transition-state theory on ωB97M-V//r2SCAN+rVV10 run on otherwise H-covered diamond(001)-2×1, reaction C2H4(g) → C2H4* (addition to dangling bonds; one C atom bonds to the bare site) at a bare C atom, a neighbouring C bears H, 1.01 nm² cell (remark: r2SCAN+rVV10 missed its lab check on barriers) finished: log10 of the reaction rate per free site in s⁻¹ from the gas at 1 Torr and 700 °C = 2.1, log10 of the reaction rate per free site in s⁻¹ from the gas at 1 Torr and 900 °C = 2.3, log10 of the reaction rate per free site in s⁻¹ from the gas at 1 Torr and 1100 °C = 2.4
LAK on r2SCAN geometries run on In-Ga-Zn oxide (amorphous, 3:2:1 metal atomic ratio), Ga atom (bonded to 4 O; 3.95 Å from the defect) at an O vacancy holding two H (charge 0; as two H on metals; the missing O was bonded to 2 In, 1 Ga and 1 Zn; nearest metals Zn at 1.9 Å, Ga at 2.1 Å, In at 2.5 Å, In at 3.1 Å and In at 3.6 Å) (remark: such values missed their lab check; a learned potential made the glass; the sign means little, as η is near 1) finished: C_Q(⁷¹Ga) = 8.5 MHz
rev-vdW-DF2 run on adsorbed HCHO on the clean (001) surface of C54-TiSi2, coverage 0.64 per nm², intact (remark: the thin slab distorts; the surface is metastable, as it has a lower form) finished: shortest adsorbate–surface O–Ti distance = 2.21 angstrom
HSE06 run on w-aluminium nitride, complex formed by an Al vacancy and O substituting for N (V_{Al}–O_{N}), charge 0, spin 1, about Cs symmetry, nucleus: Al with 4 N at 1.82 to 1.92 Å, 3.14 Å from the atom with the most spin, mean of 2 alike (remark: the isotropic part lacks core polarization) finished: smallest-magnitude principal value of the ²⁷Al hyperfine tensor = -4.25 MHz, aluminum-27 A-tensor principal value ranked second by magnitude = -4.56 MHz, ²⁷Al principal hyperfine constant A_ii (largest in magnitude) = -5.13 MHz